First-principles data

| Formula | Symmetry | System | Functional | Remark | Result |
|---|---|---|---|---|---|
| elementary step *Al(N(CH₃)₂)3I → *Al(N(CH₃)₂)3 + *I over the Al-terminated Al₃Ta (110) facet | - | - | rev-vdW-DF2 | this method missed its lab check | reaction barrier measured from the adsorbed reactant 0.60 eV |
| interstitial F in amorphous In-Ga oxide (In:Ga = 2:1) | - | at a site where it rests at charge -1 as a fluoride ion, with F bonded to Ga at 2.07 Å, In at 2.24 Å, In at 2.29 Å, Fermi level at the conduction band minimum, against ½F2 | HISS | a learned potential made the glass; not checked against measurements; one site in one model | charged-state formation energy (q = -1) -2.49 eV |
| tellurium–iridium neutral-atom pair in isolation | - | lowest electronic state found, classical scattering, repulsive part of the potential, vs. center-of-mass energy | scalar-relativistic PBE0 | not checked against measurements | MTCS at 100 eV 5.67 Å²; MTCS at 300 eV 3.78 Å²; MTCS at 1000 eV 2.19 Å²; MTCS at 3000 eV 1.23 Å² |
| a free-standing (001) film of 6 cation layers cut from tetragonal (P42/nmc) HfO2 | - | indexed on a 3.6 × 3.6 × 5.2 Å cell, with 3 H2O taken up on each face per 25 Å² cell | LDA on r2SCAN+rVV10 geometries | not checked against measurements; the film left that phase as it relaxed, and what it became depends on the search; some molecules are loosely bound and turn easily; sensitive to the arrangement of H | magnitude of the vacuum-level offset between the two faces 0.04 eV |
| the gas-phase dissociative ionization e⁻ + Ti(NH2)4 → Ti(NH2)3 + NH2⁺ + 2 e⁻ | - | - | CCSD(T)//ωB97X-D3(BJ) | not checked against measurements | Eth (thermochemical, 0 K) 14.92 eV |
| bond scission of adsorbed CH₂CO that gives CH₂C* and O* on tungsten (110) | - | - | RPBE//rev-vdW-DF2 | - | reaction barrier measured from the adsorbed reactant 0.35 eV; transition-state energy relative to the gas-phase reactant -1.67 eV |
| cubic LuAl₂ | Fd3̄m | C substituting for Al in an off-center position | DFT-PBEsol | not checked against measurements | formation energy relative to the most stable C site in the extreme Al-rich limit, where a native defect has zero formation energy 1.72 eV; formation energy relative to the most stable C site in the extreme Lu-rich limit, where a native defect has zero formation energy 0.70 eV; E_f − E_f,min for C sites at mid-range chemical potentials 1.21 eV |
| beta-Si₃N₄ | - | interstitial tantalum atom, ground-state configuration in each charge state | DD-r2SCAN | the supercell may bias an open shell's anisotropy; not checked against measurements | slope of defect formation energy vs. (001) biaxial tensile strain, charge state +2, Fermi level at VBM -142 meV/%; slope of defect formation energy vs. tensile strain, uniaxial stress along [100], charge +2, Fermi level at the valence band edge -41 meV/% |
| (111) surface of silicon with one F atop every top-layer Si atom | - | etch step (*Si)3Si• + CH3Cl(g) → (*Si)3SiCl + CH3(g) (the dangling bond taking Cl from CH3Cl), 1.15 nm^2 surface supercell | HSE06-D3(BJ)//r2SCAN+rVV10 | this method missed its lab check on barriers; semilocal DFT tends to lower or remove radicals' barriers | activation energy from the adsorbed state 0.40 eV; TS energy relative to separated reactants 0.05 eV; reverse barrier from the adsorbed products 0.56 eV; effective activation energy Ea,eff (largest uphill climb from any state to a later one, desorption included) 0.40 eV |
| bare Ru(0001) | - | bis(cyclopentadienyl)ruthenium adsorbed on a full inhibitor layer of trimethoxy(propyl)silane (bound by Si(nPr)(OMe)3 → SiC6H15O3* + ½ H2; 1.9 per nm²), less one molecule per cell,, 1.57 nm² cell | r2SCAN+rVV10 | it binds more strongly between the inhibitors | shortest hydrogen–ruthenium distance, from the molecule to the surface 2.97 Å; Ru height of the precursor above the pristine layer's top heavy atom -0.6 Å; Bader charge of the adsorbate -0.09 e |
| the aqueous conversion of [NiCl(OH)(H2O)4] (octahedral, triplet) to [NiCl(OH)(H2O)3] (square pyramidal, triplet) | - | balanced by liquid water | LC-ωPBE-D3(BJ)/SMD//B3LYP-D4 with no outer waters | not checked against measurements | standard Gibbs free energy change at 25 °C 6.9 kJ mol⁻¹ |
| aqueous cleavage of the Si-H bond of Si(OSiH3)3-H (a cluster model of silicon's native oxide) by acid hydrolysis with H3O⁺ | - | 3 extra explicit H2O, [etchant] = 1 M, associative pathway | ωB97M-V/C-PCM//B3LYP-D4 | this method missed its lab check; the change with temperature is unreliable; probably too high, as the hydronium must stay beside the bond | log10(k_Eyring/s⁻¹) per bond at 80 °C with 1 mol/L etchant -11.5; log10(k_Eyring/s⁻¹) per bond at 160 °C with 1 mol/L etchant -9.1 |
| 4-layer MoS₂ film with an AbA/BcB/AbA/BaB stacking sequence | - | stacking written from the bottom layer up, anion sites capitalized | HSE06 on r2SCAN+rVV10 geometries | not checked against measurements | zone-center VBM energy with the top-side vacuum level set to zero -5.756 eV; fraction of the VBM probability density in layer 1 from the bottom 12 %; fraction of the VBM probability density in layer 2 from the bottom 47 %; fraction of the VBM probability density in layer 3 from the bottom 34 %; fraction of the VBM probability density in layer 4 from the bottom 6 %; K-valley conduction band edge Ec relative to the vacuum level on the upper side -4.216 eV |
| zinc-blende AlSb | - | substitutional carbon impurity at the antimony site, defect charge -1, conc. 1E20 cm-3, temp. 300 K, relaxation-time approx., w/o free-carrier scattering | PBEsol (partly with r2SCAN force constants) + T-matrix and Boltzmann transport | the same calculation in r2SCAN missed its lab check on dopants that give free carriers; the defect's scattering is probably a little low | upper cutoff frequency for 50% of the cumulative phonon thermal conductivity 0.94 THz; phonon mean-free-path threshold below which 50% of heat conduction occurs 710 nm |
| dissociation of adsorbed CH₃N into adsorbed CH₃ and N on the Al/Rh-terminated RhAl(110) surface | - | - | r2SCAN+rVV10//rev-vdW-DF2 | the same calculation in rev-vdW-DF2 missed its lab check | reaction barrier measured from the adsorbed reactant 1.99 eV |
| wurtzite GaN | P6₃mc | iron-nitrogen pair (Fe_Ga–Nᵢ), charge -1, Cs symmetry, local vibrational mode: the highest of 3, mainly a stretch of N-N | PBEsol at r2SCAN's lattice | - | harmonic wavenumber ν̃ 1125 cm^-1 |
| wurtzite ZnO | P63mc | N on O's site next to interstitial H, charge +1, spin 1/2, about Cs symmetry, nucleus: N with 1 H at 1.03 Å and 3 Zn at 1.98 to 2.30 Å, part of the defect and with the most spin | hybrid DFT (HSE06) | - | a_iso(¹⁴N) 26.8 MHz; ¹⁴N anisotropic hyperfine constant b (A∥ = a + 2b) 36.2 MHz; Voronoi spin population of the atom 0.723 electrons; net s-electron spin within the atom's projector augmented-wave sphere 0.019 electrons; spin-up minus spin-down p occupation in the atom's PAW sphere 0.499 electrons |
| regular O atom near the a-Al₂O₃/a-InGaZnO₄ interface | - | 1.2 Å into the amorphous Al2O3 from interface 1, total charge +1, reaction: O-H → H on another O, sought towards the channel's middle | HSE06 + transition-state theory with a kT/h prefactor | one path at one site in one model; not checked against measurements | lg(kf/s⁻¹), ZPE-corrected, at 125 °C 11.0; lg(kf/s⁻¹), ZPE-corrected, at 400 °C 12.0 |
| zinc-blende SiGe | - | substitutional rhodium impurity at the silicon site, an ordered alloy, charge -1, atom: Ge with 1 Rh at 2.36 Å and 3 Si at 2.42 to 2.43 Å, 2.4 Å from the defect | HSE06 ΔSCF on r2SCAN geometries | such values missed their lab check; metastable, as the same atoms form a lower defect; one k-point can split like atoms by about 0.3 eV | Ge 2p core-level shift relative to the perfect crystal -0.40 eV |
| AlN(10-10), with one NH2 on each top Al and one H on each top N, after adsorbing 8.6 HF per nm² | - | 0.93 nm^2 surface supercell | r2SCAN+rVV10 | a rebuilt layer, which a real surface needn't reach | avg. Bader partial charge, added H on 1 N 0.38 e; mean H-N bond length for added H bonded to 1 N 1.020 Å |
| the gas-phase reaction Al2(N(CH3)2)6 → 2 Al(N(CH3)2)3 | - | - | PBE0-D3(BJ) | not checked against measurements | enthalpy of dissociation at 298 K 201.2 kJ mol⁻¹; ΔS_reaction (T = 298 K, P = 1 bar) 207 J/(mol K) |
| RuAl (110) surface, bare before adsorption, with 16.0 × 10¹⁴ O atoms/cm² adsorbed | - | 1.00 nm^2 surface supercell | r2SCAN+rVV10 | a rebuilt layer, which a real surface needn't reach; from a provisional projection; r2SCAN+rVV10's magnetism here may be an artefact | pre-modification mean ICOHP of the back bonds to Ru that survive, at surface Al that becomes bonded to 3 added O -1.80 eV; final-state average ICOHP of the unbroken back bonds to Ru of surface Al atoms having 3 added O neighbors -1.47 eV |
| tetragonal (P42/nmc) ZrO2 with La on 6.25% of the cation sites, compensating vacancies on 1.56% of the O sites and uncompensated vacancies on 1.56% of the O sites | - | stress-free, one quasi-random Zr30La2O62 cell | hybrid DFT (HSE06) | not checked against measurements; the tetragonal cell is distorted, and is tetragonal only on average | shortest axis of the pseudocubic unit cell 5.110 Å; bpc (apc ≤ bpc ≤ cpc) 5.117 Å; length of the longest pseudocubic cell edge 5.236 Å |
| tetragonal WSi₂ | I4/mmm | substitutional titanium impurity at the tungsten site | PBEsol + defect scattering theory | not checked against measurements; only the initial slope, as a whole at.% may add far less; may not be converged with the cell's size | Tr(Δρ0)/(3c) (c → 0) 47.5 μΩ cm per at.% |